DFT results

LDA gives cubic C1 Mg1 Zr3 [Pm-3m] a formation energy per atom of -0.37 eV/atom.